formula & system & theory & remark & result \\
\hline
C49-TiSi$_2$(010)/Si$_{0.5}$Ge$_{0.5}$(001) interface with interstitial chlorine & 1.62×10¹⁴ cm⁻² & r2SCAN & a lone dopant may differ; an idealized interface; this method failed its lab check & ΔE (main interface site → interstitial site in bulk Si$_{0.5}$Ge$_{0.5}$) 3.17 eV; E(interstitial at interface) − E(main interface site) 0.00 eV; ΔE for the interstitial in bulk C49-TiSi$_2$ vs. the main interface site 6.70 eV \\
P substituting for Ge or Si at the Ge/Si(111) heterointerface & 1.95×10¹⁴ cm⁻² & HSE06 & - & energy on the substitutional site in the interior of Si relative to the main interface site -0.02 eV; energy for Si-site substitution in the third atomic layer of Si with respect to the main interfacial site 0.00 eV; E$_{rel}$ (substitutional, Si atomic layer 2, main interface site = 0) 0.04 eV; energy on the substitutional site in the interior of Ge relative to the main interface site 0.31 eV \\